Computed values

(2×2)-O_fcc/Ir(111) at θ_O = 0.25, surface Ir atom (bonded to 9 Ir, and to C of the adsorbate; 1.1 Å below the adsorbate-free surface's top heavy atom) beside intact adsorbed hexafluorobutadiene, adsorbed at an areal density of 0.98/nm²; r²SCAN ΔSCF on r²SCAN+rVV10 geometries (remark: its lab check passed, but had no case like this; at best metastable, as a reacted form is lower; a bond of the surface opens); binding energy Eb of the iridium 4f7/2 level with respect to the Fermi energy after calibration to one experimental line 60.44 eV; Ir 4f7/2 core-level shift with respect to the substrate line -0.37 eV; initial-state part of BE(Ir 4f7/2) − BE(substrate Ir 4f7/2) -0.56 eV; final-state component of the Ir 4f7/2 CLS (referenced to the substrate line) 0.19 eV
bare amorphous InGaZnO4, surface In atom (bonded to 3 O, and to C of the adsorbate; 0.5 Å below the adsorbate-free surface's top heavy atom) beside reacted ZnEt2 (split into C2H5Zn (on O) and C2H5 (on In)), coverage 0.86 per nm²; PBEsol ΔSCF on r²SCAN+rVV10 geometries (remark: its lab check passed, but had no case like this; one small patch, and a learned potential made the glass; other products may be lower); In 3d5/2 core-level shift with respect to the substrate line -0.09 eV
bare Ru(0001), reaction [C2F3O2]* + Ru(tmm)(CO)3 → [C2F3O2]Ru(tmm)(CO)2* + CO (Ru(tmm)(CO)3 = tricarbonyl(trimethylenemethane)ruthenium) at a full inhibitor layer of CF3COOH (bound by CF3COOH → C2O2F3* + ½ H2; 6.3 per nm²), 1.57 nm² cell, gas at 10 Pa; transition-state theory on optB88-vdW//r²SCAN+rVV10 (remark: not checked against measurements; with estimated vibrations); Arrhenius activation energy of the gaseous product's desorption step, 250 °C 0.22 eV; base-10 logarithm of the product desorption rate constant in s⁻¹ at 250 °C 12.5
Si(110), with one H on each top Si atom, etch step (*Si)(*SiH)SiH2 + H(g) → (*Si)SiH3 + *SiH• (H• breaking the Si-Si chain bond; once the site has reacted with 1 H2), 1.25 nm² cell; r²SCAN+rVV10 (remark: not checked against measurements); reaction energy at the most favourable site found (product relative to separated reactants) -0.95 eV
(101)-oriented α-cristobalite SiO2 with a single-silanol surface concentration of 4.9 × 10¹⁴ cm⁻², O atom (in C6H19N3OTa; bonded to H and Ta; accepting 2 H bonds from O, donating an H bond to O) of the adsorbed product of the step O-Ta(NMe2)4* + H2O → O-Ta(NMe2)3(OH)* + HNMe2 (earlier: Ta(NMe2)5 binds at O-H and loses NMe2 as HNMe2), adsorbed at an areal density of 0.61/nm²; PBEsol ΔSCF on r²SCAN+rVV10 geometries (remark: its lab check passed, but had no case like this; the product may have lower forms); BE(O 1s) relative to E_vac of the surface prior to adsorption (single-line experimental calibration) 536.86 eV; O 1s core-level shift with respect to the substrate line -1.08 eV
a-InGaZnO (In:Ga:Zn = 4:2:3), O atom (bonded to 2 In and 2 Zn at 1.93 to 2.47 Å), quenched sample no. 6, free of defects; r2SCAN (remark: such values missed their lab check; a learned potential made the glass); NQCC C_Q for ¹⁷O 4.22 MHz; η (EFG) 0.49
gas-phase abstraction Ru(PhEt)(chd) + H → Ru(cyclo[C(CH2CH2)CHCHCHCHCH])(chd) + H2, PhEt: ethylbenzene, chd: 1,3-cyclohexadiene; transition-state theory with Eckart tunneling on ωB97M-V//ωB97X-D3(BJ) (remark: not checked against measurements); log10 of the ratio of reaction rate to collision rate at 100 °C in the high-pressure limit -7.6; log10 of the ratio of reaction rate to collision rate at 200 °C in the high-pressure limit -6.6; log10 of the ratio of reaction rate to collision rate at 300 °C in the high-pressure limit -5.8; log10 of the ratio of reaction rate to collision rate at 400 °C in the high-pressure limit -5.3
Si–N bond rupture upon HF attack on the silicon nitride model compound Si(OH)3-NH2 in aqueous media, associative pathway, 3 additional explicit waters, etchant concentration 1 mol/L; ωB97M-V/SMD//B3LYP-D4 (remark: this method missed its lab check; ωB97M-V's Si-N barriers are far below those from measured etch rates); activation free energy at 25 °C (largest rise from the reactants or any earlier minimum) 16.5 kJ mol⁻¹; log10 of the per-bond transition state theory rate in s⁻¹ at 25 °C in 1 M etchant 9.9
F on O's site in amorphous In-Ga-Zn oxide (In:Ga:Zn = 2:3:1), at an O site originally bonded to Ga at 1.86 Å, Ga at 2.06 Å, In at 2.20 Å, In at 2.23 Å, Fermi level at the conduction band minimum, against ½F2 and ½O2; HSE06 (relaxed in HSE06) (remark: a learned potential made the glass; not checked against measurements; one site in one model; includes a lasting rearrangement of the glass); defect formation energy E^f[X^q] for q = -1 0.86 eV
zinc-blende GaAs in F-43m, O on As's site next to a vacancy of Ga, charge -1, spin 1/2, about Cs symmetry, nucleus: As with 4 Ga at 2.45 to 2.47 Å, 4.16 Å from the atom with the most spin, mean of 2 alike, the lower in isotropic coupling's size of 2 such; PBEsol on HSE06 geometries; atomic spin population (Voronoi partitioning) 0.021 electrons
Ta lattice-matched in-plane to an Pt(111) substrate; PBEsol (remark: the same calculation in r2SCAN+rVV10 missed its lab check on wetting); incremental formation energy per atom of layer 1 vs. unstrained bulk metal (negative values indicate wetting) -0.03 eV; layer-resolved formation energy per atom, ML 2, relative to unstrained bulk metal -0.03 eV; layer-resolved formation energy per atom, ML 3, relative to unstrained bulk metal 0.27 eV; formation energy of the first monolayer per unit area, from the bulk metal and the bare substrate -0.07 J/m2; Eb per atom at 1 ML vs. free atoms (positive = bound) 8.96 eV; E_buried − E_overlayer per film atom, for the first monolayer under the top substrate layer -1.42 eV
gaseous tBuCOOH, name: pivalic acid; ωB97M-V//ωB97X-D3(BJ); vertical ionization potential 10.27 eV; AIE 9.84 eV
gaseous ClF2, name: chlorine difluoride; CCSD(T)//ωB97X-D3(BJ) (remark: not checked against measurements); vertical ionization potential 12.64 eV; AIE 10.72 eV; vertical electron affinity 3.57 eV; adiabatic electron affinity (AEA) 4.75 eV; negative-ion vertical detachment energy 5.19 eV
hydrogen interstitial (H_i) in a-In-Sn-Zn-O with In:Sn:Zn = 3:1:2, 145-atom model no. 1, EF = E_CBM, chemical potential from ½H2; HISS (remark: a learned potential made the glass; not checked against measurements); E_form (q = +1, most stable site) -0.83 eV; formation energy at the energetically preferred site for net charge -1, taking only the hydride form for the -1 state 0.69 eV
free-standing 2H-WS2 monolayer with one W atom replaced by vanadium and one H atom adsorbed beside it; HSE06 (remark: the same atoms are lower as another defect; not checked against measurements); pair binding energy (neutral pair from neutral constituents, energy cost of separating the pair) 1.77 eV
4H-SiC in P63mc, Ta on C's site, 4H polytype, quasi-cubic (k) C site, charge +1, Ta relaxed off the site, no free-carrier scattering, 1e20 defects/cm³, 300 K, relaxation-time approximation; r²SCAN + T-matrix and Boltzmann transport (remark: this method missed its lab check on dopants that give free carriers; the defect's scattering is probably a little low); phonon frequency f_50 at 50% of the accumulated κph 2.3 THz; MFP at the 50% point of the phonon thermal conductivity accumulation function 380 nm
bare Mo(110), surface Mo atom (bonded to 10 Mo, and to As of the adsorbate; 0.1 Å above the adsorbate-free surface's top heavy atom) beside intact adsorbed AsH3, coverage 0.89 per nm²; r²SCAN on r²SCAN+rVV10 geometries (remark: at best metastable, as a reacted form is lower); Bader effective charge of molybdenum in the ground state 0.04 e; QTAIM charge of Mo in the presence of the core hole, including the hole's charge -0.42 e
the reaction star-C4* → CCC* + C* on Si-terminated MnP-type RhSi(011) (axes b < a < c), star-C4: three bare carbon atoms around a fourth; RPBE//rev-vdW-DF2; transition-state energy relative to the adsorbed reactant 0.94 eV
anatase TiO2 co-doped with 1 Nd and 1 Ta on Ti sites per 8 formula units, stress-free P1 cell, most stable atomic arrangement found, axes from the ideal anatase lattice (a ≤ b), evaluated for a single domain at 0 K with strain clamped; r²SCAN+rVV10 with PBEsol's Born charges and ε∞ (remark: this method missed its lab check; the cell is polar, so this may be a frozen ferroelectric's response); smallest principal static dielectric constant εs,min 23.3; second-largest eigenvalue of the total (electronic + ionic) dielectric tensor 45.7; static dielectric constant κ along the highest-permittivity principal axis 65.3
HCl(ads) on CoSi2(111) (Si-term., 5.4 SiCl/nm² preadsorbed), surface cell area 1.12 nm²; rev-vdW-DF2; q_ads (Bader) -0.08 e; adsorption-induced work function shift Δφ 0.15 eV; highest harmonic vibrational frequency of the adsorbate 2442 cm^-1
the gas-phase dissociative ionization e⁻ + CuCp(N2) → Cu(N2)⁺ + Cp + 2 e⁻; B2GP-PLYP-D3(BJ)//ωB97X-D3(BJ) (remark: not checked against measurements); thermochemical reaction threshold ΔE(0 K) 10.33 eV
the transition state of the gas-phase abstraction Pt(MeCp)(CH3)3 + H → Pt(cyclo[C(CH2)CHCHCHCH])(CH3)3 + H2, doublet path; ωB97X-D3(BJ); absolute value of the imaginary frequency 1534 cm^-1; Hirshfeld charge of the first reactant fragment 0.03 e; total spin population on the atoms of the first reactant 0.55
B4 Al0.75Sc0.25N with 2.08% P occupancy of the anion site, 0 GPa, Al36Sc12PN47 quasirandom supercell, single configuration; LDA (remark: the same calculation in r2SCAN+rVV10 missed its lab check); optical dielectric constant normal to the c-axis 5.26; extraordinary component of the high-frequency dielectric tensor, E ∥ c 5.60
Al in Fm-3m, N bound to a monovacancy, vacancies in thermal equilibrium, N2 partial pressure of 1 bar, neglecting compound formation; RPBE on rescaled r²SCAN geometries (remark: not checked against measurements; a site further from the vacancy may bind it more); base-10 logarithm of the solid solubility of nitrogen at 100 °C in atoms per matrix atom -6.9; base-10 logarithm of the solid solubility of nitrogen at 400 °C in atoms per matrix atom -5.2; base-10 logarithm of the solid solubility of nitrogen at 800 °C in atoms per matrix atom -4.4
a single Cu adatom on Cu(100) with Ru in a quarter of its top layer; PBEsol (remark: not checked against measurements; the added element's arrangement is assumed); Ea for hopping along the fast-diffusion direction 0.625 eV; barrier for replacement of a surface-layer atom by the adatom (exchange process) 0.812 eV
extra F atom at an interstitial site in a stack of amorphous HfO2 between TiN(001) electrodes, 1.7 Å from the terminating plane of the electrode at interface 1, density per area 8.6×10¹³ cm⁻²; PBEsol (remark: one site in one model; includes a wider rearrangement of the stack; only its sign was checked against measurements); Δφbn (positive if EWF rises) 0.21 eV
free-standing ZrO2 slab (parent phase: polar orthorhombic Pca21, orientation: (011), cation layers: 7), polar along c, both faces bare; r²SCAN+rVV10 (remark: not checked against measurements; it may have no barrier to the lower form; only metastable); CN_eff (cation layer 1 from the polarization's positive face) 5.3; CN_eff (cation layer 2 from the polarization's positive face) 6.7; CN_eff (cation layer 3 from the polarization's positive face) 6.2; CN_eff (cation layer 4 from the polarization's positive face) 6.4; CN_eff (cation layer 5 from the polarization's positive face) 6.5; CN_eff (cation layer 6 from the polarization's positive face) 6.2
a-InGaZnO (In:Ga:Zn = 1:1:2), Zn atom (bonded to 4 O; 3.64 Å from the defect) at interstitial H (charge +1; as a hydroxyl; nearest metals Zn at 2.3 Å, In at 2.6 Å, In at 2.8 Å, Ga at 2.8 Å and Zn at 3.3 Å); r2SCAN (remark: not checked against measurements; a learned potential made the glass; without the cell's charged background, about 0.2 eV higher per unit of positive charge; with the core hole its sign may differ); Zn 1s binding energy shift in the initial-state approximation, relative to the Zn mean in the pristine film 0.05 eV; Zn 1s BE shift (initial state only, same atom, defective minus pristine) 0.02 eV
a-InGaZnO (In:Ga:Zn = 1:2:1), Ga atom (bonded to 5 O; to 4 O without the defect; 3.28 Å from the defect) at an O vacancy holding one H (charge +1; as H on metal; the missing O was bonded to 3 Ga; nearest metals Ga at 1.7 Å, Ga at 2.7 Å, Zn at 3.2 Å, Ga at 3.3 Å and Zn at 3.5 Å); HSE06 on r²SCAN geometries (remark: such values missed their lab check; a learned potential made the glass); ⁷¹Ga quadrupole coupling constant (C_Q) 23.0 MHz
gas-phase dissociation PdH(acac) → PdH + acac, acac: acetylacetonato; r²SCAN-D4//ωB97X-D3(BJ) (remark: not checked against measurements); 0 K bond dissociation energy 2.78 eV
first intermediate in the aqueous oxidation of the Si-Ge bond of SiH2(OH)-Ge(GeH3)3 (a cluster model of SiGe) by H2O2, 3 further explicit waters, etchant at 1 mol/L, multistep oxidation; at this point: adduct; B3LYP-D4/C-PCM; Si–Ge_LG distance (LG: leaving group) 2.446 angstrom
encounter complex for gas-phase conversion of WOCl4 and SiH(CH3)3 into WH(O)Cl3 and SiCl(CH3)3 by ligand exchange, in the singlet electronic state; ωB97X-D3(BJ); W-Cl internuclear distance for the bond broken in going from reactants to products 2.30 angstrom; Mayer bond index of the W-Cl bond that the reaction cleaves 1.06; Si-H internuclear distance for the bond broken in going from reactants to products 1.50 angstrom; Mayer bond index of the Si-H bond that the reaction cleaves 0.67; d(W–H) for the bond formed by the reaction 2.13 angstrom; W-H MBO (bond formed on reaction) 0.21